Computed values

Ti3VS8 (space group R-3m) was studied in r2SCAN+rVV10, where its states at the Fermi level per eV per atom of its element (Ti 3d) equals 0.19, its states at the Fermi level per eV per atom of its element (V 3d) equals 1.38 and its states at the Fermi level per eV per atom of its element (S 3p) equals 0.18.
Within DFT-r2SCAN, Au2PdHf (space group Pmmn, #59) is found to have an elastic constant (C11) of 280 GPa, an elastic constant (C12) of 140 GPa, an elastic constant (C13) of 116 GPa, an elastic constant (C22) of 207 GPa, an elastic constant (C23) of 151 GPa and an elastic constant (C33) of 283 GPa.
Within DFT-r2SCAN, NbGaO4 (space group C2/m, #12) is found to have a mean Bader basin volume (Ga) of 7.1 Å³, a mean Bader basin volume (Nb) of 9.6 Å³ and a mean Bader basin volume (O) of 14.2 Å³.
MoNb2Ta4 (space group P-1, #2) was studied in DFT-r2SCAN, where its resistivity times mean free path along worst axis equals 7.12 ×10⁻¹⁶ Ω m².
AuMnCs2Br6 (space group I4/mmm, #139) was studied in r2SCAN+U+rVV10, where its field gradient Vzz (Cs) equals 0.72 ×10²¹ V/m², its field gradient's asymmetry (Cs) equals 0.00, its quadrupole coupling size (Cs) equals 0.060 MHz, its highest NQR line (Cs) equals 0.013 MHz, its field gradient Vzz (Mn) equals -6.20 ×10²¹ V/m² and its field gradient's asymmetry (Mn) equals 0.00.
Within DFT-r2SCAN, CaZr2Zn3 (space group P4/mmm) is found to have a wavelength (dip in reflectance) of 390 nm and a reflectance (dip in reflectance) of 45 %.
Within DFT-r2SCAN, CuPdSrSi2 (space group I-4m2, #119) is found to have a wavelength (dip in reflectance) of 450 nm and a reflectance (dip in reflectance) of 28 %.
Cu3AuIn (space group Imma) was studied in DFT-r2SCAN, where its energy of formation equals 0.0 eV/atom.
Within r2SCAN+rVV10, TaW2Se2S4 (space group P3m1) is found to have a states at Fermi level with spin-orbit coupling of 0.15 per eV per atom.
InCa3As2N (space group Immm, #71) was studied in DFT-HSE06, where its computed band gap equals 0.1 eV.
CoZnON (space group P4/nmm, #129) was studied in DFT-r2SCAN, where its electrons per atom (filled shells, Zn 3d) equals 10, its band centre from the valence band top (filled shells, Zn 3d) equals -6.53 eV, its electrons per atom (filled shells, Co 3d) equals 7.0, its band centre from the valence band top (filled shells, Co 3d) equals -3.27 eV, its electrons per atom (filled shells, O 2p) equals 5.1 and its band centre from the valence band top (filled shells, O 2p) equals -4.19 eV.
AuLa6Ge2 (space group Immm, #71) was studied in DFT-r2SCAN, where its electrons per atom (filled shells, Ge 4s) equals 1.3, its band centre from the Fermi level (filled shells, Ge 4s) equals -8.08 eV, its electrons per atom (filled shells, Ge 4p) equals 2.8 and its band centre from the Fermi level (filled shells, Ge 4p) equals -2.03 eV.